the reaction Co(Me-amd)2* + H* → Co(Me-amd)* + HMe-amd* on Si-terminated CoSi2(111) precovered with 8.1 H per nm² (1.49 nm² cell, HMe-amd: N,N'-dimethylacetamidine, Me-amd: N,N'-dimethylacetamidinate) was studied in harmonic transition-state theory on optB88-vdW//rev-vdW-DF2 (remark: the same calculation in rev-vdW-DF2 missed its lab check on clean surfaces' barriers; it may split as it lands; the layer has a lower arrangement that the search missed; may be too fast, as any rise to the separated fragments isn't counted), where its log10 of the site-normalized forward rate constant in s⁻¹ at unit coverages, 200 °C equals -3.0, its log10 of the site-normalized forward rate constant in s⁻¹ at unit coverages, 300 °C equals -0.2 and its log10 of the site-normalized forward rate constant in s⁻¹ at unit coverages, 400 °C equals 1.8. Within PBEsol on HSE06 geometries, a Ga-on-P antisite defect in zinc blende GaP in F-43m (charge +1, spin 3/2, about Td symmetry, nucleus: P with 4 Ga at 2.36 Å, 6.68 Å from the atom with the most spin, mean of 12 alike) (remark: the ground state is unsure; the isotropic part lacks core polarization; in a test radical the isotropic part was over 25% off the all-electron value) is found to have a ³¹P Fermi contact hyperfine constant of -0.19 MHz and a ³¹P dipolar HFC A_dip (A∥ = A_iso + 2A_dip) of 0.59 MHz. Within ωB97X-D3(BJ), the gas-phase reaction Hf(MeCp)2(CH3)2 + HOSiH2OSiH2OH → Hf(OSiH2OSiH2OH)(MeCp)2(CH3) + CH4 (second reactant: a molecular model of a pair of neighbouring silanols; surface modeled: silica) is found to have a new H–O bond length in the first product of 0.97 Å and a BO_Mayer(H–O) of the new bond in product 1 of 0.89. Within r2SCAN, an O atom (bonded to 2 In and 2 Zn at 1.98 to 2.40 Å) in amorphous In-Zn oxide (In:Zn = 5:1) (defect-free, quenched sample 7) (remark: such values missed their lab check; a learned potential made the glass; the sign means little, as η is near 1) is found to have a ¹⁷O quadrupolar coupling constant C_Q of 2.27 MHz and an asymmetry ηQ of the quadrupole coupling tensor of 0.93. solid Dy(thd)3(bipy) (molecular crystal, space group P-1, 2 formula units per primitive cell) was studied in r2SCAN-D4//rev-vdW-DF2 (remark: the same calculation in rev-vdW-DF2 missed its lab check on differences between like compounds; melting and decomposition are ignored; this method overstates metal-organics' vapor pressures, on average over tenfold), where its log₁₀(P_sat/Pa) at 25 °C equals -8.1, its log₁₀(P_sat/Pa) at 175 °C equals 2.2, its log₁₀(P_sat/Pa) at 225 °C equals 4.2, its log₁₀(P_sat/Pa) at 275 °C equals 5.9 and its T_sub at a vapor pressure of 1 Torr equals 446 K. An O atom (bonded to 4 Zn; 3.11 Å from the defect) at interstitial H (charge -1; as H on metal; nearest metals Zn at 1.8 Å, In at 2.0 Å, Zn at 2.8 Å, Zn at 3.0 Å and In at 3.0 Å) in amorphous In-Zn oxide (In:Zn = 1:2) was studied in r2SCAN (remark: not checked against measurements; a learned potential made the glass; usually not the lowest form at this charge; without the cell's charged background, about 0.2 eV higher per unit of positive charge; with the core hole its sign may differ), where its initial-state O 1s core-level shift (CLS) from the mean O binding energy in the defect-free film equals -0.20 eV and its change in the atom's initial-state O 1s binding energy on introducing the defect equals -0.02 eV. C on S's site next to C on S's site in 2H-MoS2 in P63/mmc (2H polytype, at the measured lattice, charge -1, D3h symmetry) was studied in HSE06, where its length of the defect's C-C bond equals 1.665 Å. Within r2SCAN on HSE06 geometries, the Mg–Sn complex (Mg_{Hf}–Sn_{Hf}) in monoclinic HfO2 (charge -1, spin 1/2, about C1 symmetry, nucleus: Mg with 6 O at 2.01 to 2.25 Å, part of the defect, 2.17 Å from the atom with the most spin) (remark: this charge is never the stable one) is found to have a magnesium-25 quadrupole coupling constant eQV_zz/h of 4.58 MHz and a net spin within the atom's Voronoi cell of -0.004 electrons. A surface Ti atom (bonded to 5 N, and to Br of the adsorbate; level with the adsorbate-free surface's top heavy atom) beside adsorbed atomic Br on clean TiN(100) (coverage 0.86 × 10¹⁴ cm⁻²) was studied in r2SCAN+rVV10, where its smallest bonded Ti–N distance equals 2.13 Å, its Ti-N bond length (max) equals 2.16 Å and its surface–adsorbate Ti–Br bond length equals 2.54 Å. Within PBE0-D3(BJ)/SMD//B3LYP-D4, water attack on cluster-modeled Ta2O5 (TaO(OH)2-OTaO(OH)2) with Ta-O bond rupture in aqueous solution (neat H₂O, hydrolytic route, 4 added explicit H₂O) (remark: this method missed its lab check; includes the metal's uptake of water; the metal may hold too few waters; forms with a further bridge, which can be much lower, were left out) is found to have a G_rel of the reactant complex (RC) at 25 °C, with the infinitely separated reactants set to zero of -78.7 kJ mol⁻¹, a G(TS) − ΣG(isolated reactants) for Ta–O bond cleavage at 25 °C of -17.4 kJ mol⁻¹ and a Gibbs free energy of the product complex relative to the separated reactants at 25 °C of -41.7 kJ mol⁻¹. the reaction SiH3CH3* → CH3* + SiH3* on Si-terminated tetragonal MoSi2(112) precovered with 3.6 (Cp) per nm² (periodic surface cell of 1.65 square nanometres) was studied in r2SCAN+rVV10//rev-vdW-DF2 (remark: the same calculation in rev-vdW-DF2 missed its lab check on clean surfaces' barriers; the barrier may be too high, as the path starts above the reactants' lowest state; the layer rearranges into a higher form than its reference, and a lower one may exist; the search may have missed a lower arrangement of the layer; the clean surface was searched harder than the layer; the clean surface's cell may differ in width; it binds differently on the clean surface), where its transition-state destabilization relative to the clean surface, both energies referenced to the gas (positive = less stable) equals 1.37 eV. the aqueous cleavage of the Si-O bond of Si-OH at a bridgehead of the cage Si(OSiH2O)3SiH (a cluster model of SiO2) by OH⁻ (3 additional explicit H₂O, etchant at 1 mol L⁻¹, associative reaction path) was studied in ωB97M-V/SMD//B3LYP-D4 (remark: this method missed its lab check), where its G_rel of the reactant complex (RC) at 25 °C, with the infinitely separated reactants set to zero equals -17.4 kJ mol⁻¹, its Gibbs free energy difference ΔG at 25 °C of transition state 1 (Si-O formation accompanied by H transfer) with respect to the sum of the isolated reactants equals 46.0 kJ mol⁻¹, its ΔG of the adduct intermediate with respect to the separate reactants at 25 °C equals 0.4 kJ mol⁻¹, its Gibbs free energy of TS2 (Si–O bond cleavage) relative to the separated reactants at 25 °C equals 52.1 kJ mol⁻¹ and its Gibbs free energy of the product complex relative to the separated reactants at 25 °C equals -18.2 kJ mol⁻¹. the reaction Si3H8* → SiH3SiH2SiH2* + H* on Ni/Si-terminated NiSi(111) precovered with 1.9 Me-amd per nm² (1.54 nm² cell, Me-amd: N,N'-dimethylacetamidinate) was studied in harmonic transition-state theory on rev-vdW-DF2 (remark: this method missed its lab check on clean surfaces' barriers; the layer rearranges into a higher form than its reference, and a lower one may exist; an adsorbed state may be short-lived; it may split as it lands; the search may have missed a lower arrangement of the layer; the saddle is mainly another motion than the bond's breaking; may be too fast, as any rise to the separated fragments isn't counted; a reactant or product has no intact minimum), where its log10(kf/s⁻¹) at 200 °C equals 8.6, its log10(kf/s⁻¹) at 300 °C equals 9.1 and its log10(kf/s⁻¹) at 400 °C equals 9.5. gaseous Ge(allyl)2 (name: bis(allyl)germanium) was studied in binary-encounter-Bethe (BEB) theory on G0W0 levels//ωB97X-D3(BJ) (remark: this method missed its lab check), where its σ_max (total electron-impact ionization) equals 20.6 Å². La on Zr's site next to N on O's site in HfZrO4 in Pc (polar orthorhombic phase, Hf and Zr in alternate (001) planes, charge 0, on the O site with 2 Zr at 2.04 to 2.16 Å and 1 Hf at 2.13 Å, atom: O with 2 Hf at 2.10 to 2.20 Å, 1 Zr at 2.18 Å and 1 La at 2.49 Å, 2.5 Å from the defect) was studied in PBEsol ΔSCF on r2SCAN geometries (remark: such values missed their lab check), where its O 1s binding energy shift with respect to the corresponding site in the pristine bulk equals -0.37 eV and its O 1s core-level shift with respect to the site-averaged pristine bulk value equals -0.15 eV. Within r2SCAN, vacancy-mediated Mo diffusion in HfB2 in P6/mmm (substitutional on the Hf site, paired with V_Hf) (remark: this method missed its lab check; may not be converged with the cell's size; a lower path may be missing) is found to have an activation energy of diffusion at a fixed vacancy concentration of 6.04 eV. A loss peak (mostly the Ge-H stretch of GeH bonded to three Si) in the infrared difference spectrum (after less before, reacting groups only, field normal to the surface, 20 cm-1 line width) of the step H* + H* → H2(g) (at an adatom and the nearest rest atom (Si-H and Ge-H)) on otherwise clean Si(111)-2×2 with adatoms (slab model with a cell area of 1.5 nm²) was studied in r2SCAN+rVV10 (remark: not checked against measurements; the product may have lower forms), where its IR intensity loss per cell (equivalent single line of the same peak height) equals 12 km/mol. Pd on Si's site in TaSi2 in P6222 was studied in r2SCAN (remark: not checked against measurements), where its dissolution energy of Pd with elemental bulk Pd and Si as reference states equals 0.72 eV. Within rev-vdW-DF2, CHCCHCC adsorbed on Al-terminated NiAl(100) is found to have a net QTAIM charge on the adsorbate of -3.24 e, a ΔWF on adsorption, 1.0 nm² per adsorbate of -0.08 eV and a highest unscaled harmonic adsorbate frequency ω_max of 3021 cm⁻¹. The band of the antisymmetric Ru-C stretch of CH bonded to two C and Ru (mixed with the skeletal bend at CH bonded to two C and Ru; one mode per cell) at the reacting site before the step O-Ru(C5H5)* + H2O → O-Ru(OH)* + CpH (earlier: RuCp2 binds at O-H and loses Cp as CpH) on α-cristobalite SiO2(101) with 4.9 single silanols per nm² (1.6 nm² cell) was studied in rev-vdW-DF2 (remark: such values missed their lab check in r2SCAN+rVV10), where its vibrational frequency in the harmonic approximation equals 465 cm⁻¹. an extra Rh atom in amorphous ZrO2 (charge -1, Fermi level at mid-gap, mean over cells' lowest sites) was studied in r2SCAN (remark: not checked against measurements; a learned potential made the glass), where its solution energy referenced to bulk Rh equals 3.10 eV and its incorporation energy relative to an isolated Rh atom equals -2.31 eV. Within r2SCAN, an O atom (bonded to 4 In at 2.09 to 2.25 Å) in amorphous In-Ga-Zn oxide (In:Ga:Zn = 10:1:1) (defect-free, quenched sample 7) (remark: such values missed their lab check; a learned potential made the glass) is found to have a ¹⁷O quadrupolar coupling constant C_Q of -3.69 MHz and an asymmetry ηQ of the quadrupole coupling tensor of 0.76. Within rev-vdW-DF2//r2SCAN+rVV10, the removal of one surface atom as RhCl3(g) on clean Rh(100) surface after uptake of 20.9 Cl atoms/nm² (in-plane supercell area: 1.15 nm2) (remark: not checked against measurements; a rebuilt layer, which a real surface needn't reach; an upper bound; r2SCAN+rVV10's magnetism here may be an artefact) is found to have a ΔE_rem (minimum over sites found, any ligands supplied by the surface) of 4.05 eV. Si_Ge in a puckered GeS single layer without substrate was studied in HSE06 (remark: the defect holds the carrier little better than the perfect sheet does; one charge is never the lowest in HSE06 (negative U); such values missed their lab check), where its (0/-) level relative to the valence band maximum equals 2.56 eV, its (0/-) level's depth below the conduction band minimum equals -0.10 eV and its (0/-1) charge transition level relative to the vacuum level equals -3.04 eV. Within r2SCAN+rVV10, the reaction WCl4* → WCl3* + Cl* (further dissociation; following WCl5 → WCl4* + Cl*; the grafted W is bonded to three Pt of the surface) on Pt(111) clean surface (1.07 nm² simulation cell) (remark: not checked against measurements; its electronic state is in doubt) is found to have a reaction energy of -0.08 eV. Within ωB97M-V//ωB97X-D3(BJ), the gas-phase dissociation SbH2(NEt2)⁺ → SbH(NEt2) + H⁺ (remark: not checked against measurements; the ion is at best metastable) is found to have a dissociation energy at 0 K of 8.69 eV. Within rev-vdW-DF2, Al(N(CH3)2)3 adsorbed on Al-terminated θ-CuAl2(001) precovered with 15.9 Al per nm² (periodic surface cell of 1.83 square nanometres) (remark: an adsorbed state may be short-lived) is found to have an adsorption-induced work function change of -0.60 eV and a highest unscaled harmonic adsorbate frequency ω_max of 3010 cm⁻¹. An O atom (neighbours Zn at 1.89 Å (which has 4 O), Zn at 1.92 Å (4 O), Zn at 1.95 Å (4 O), Zn at 2.39 Å (5 O)) in a-InZnO (In:Zn = 1:5) (sample 2, generated by quenching, no defect introduced, smeared by 1 eV, energy axis anchored to the peak position measured for ZnO) was studied in r2SCAN with a full core hole (remark: such values missed their lab check; a learned potential made the glass), where its O K-edge absorption onset at a cross section of 0.25 Mb equals 531.79 eV, its centroid energy of the O K-edge absorption spectrum between 528 and 548 eV equals 538.48 eV, its O K-edge XAS peak position (1st of 3 peaks) equals 533.7 eV, its O K-edge absorption peak energy (2nd of 3 peaks) equals 537.3 eV and its hν at O K-edge XAS peak 3 of 3 equals 542.6 eV. Within r2SCAN, the Al–La complex (Al_{Zr}–La_{Zr}) in monoclinic ZrO2 in P21/c (charge -2, atom: Zr with 7 O at 2.07 to 2.33 Å, 3.3 Å from the defect) is found to have a ground-state q_Bader(Zr) of 2.63 e and a Δq_Bader(Zr) relative to the pristine bulk of -0.03 e. The etch step (*GeCl)(*Si)2SiCl + H(g) → (*Si)2SiHCl + *GeCl• (H• breaking the Si-Ge dimer bond, from the Si side) on Si0.5Ge0.5(100)-(2×1), with one Cl on each dimer atom (at a site where one Si atom starts bonded to Cl at 2.05, Si at 2.35, Si at 2.36, Ge at 2.47 Å, 1.22 nm² cell) was studied in RPBE//r2SCAN+rVV10 (remark: not checked against measurements; one random arrangement of the alloy), where its reaction energy from the separated reactants to the product equals -1.25 eV. aqueous-phase scission of the titanium–oxygen bond in TiF3-OTi(OH)3 (a molecular model for TiO2) by HF (with 3 extra explicit water molecules and 1 M etchant, route where the new group first attaches to the metal) was studied in ωB97M-V/SMD//B3LYP-D4 (remark: this method missed its lab check; the metal has fewer neighbors than in many solids, so may react far more easily than its film; the metal may hold too few waters; ωB97M-V's barriers on metals are below measured ones; forms with a further bridge, which can be much lower, were left out), where its gas-phase electronic contribution to the activation free energy at 25 °C equals 7.7 kJ mol⁻¹, its continuum solvation contribution to the Gibbs energy of activation at 25 °C equals 47.9 kJ mol⁻¹, its zero-point correction to the Gibbs free energy barrier at 25 °C equals -3.2 kJ mol⁻¹, its thermal correction to ΔH‡ at 25 °C (ZPE not included) equals -2.8 kJ mol⁻¹ and its entropy correction (-TΔS) to the Gibbs activation energy at 25 °C equals 5.0 kJ mol⁻¹. the gas-phase reaction Mo(OH)2Cl3 + H2O → Mo(OH)3Cl2 + HCl was studied in PW6B95-D3(BJ)//ωB97X-D3(BJ) (remark: the same calculation in ωB97M-V missed its lab check on transition metals' reaction enthalpies), where its ΔrH(298 K) equals 10.9 kJ mol⁻¹.